DFT results

formula & symmetry & method & DOS within ~0.4 eV of E_F [states/eV per atom] \\
\hline
CaAuZn2Ge & I4mm & r²SCAN+SOC & 0.311 \\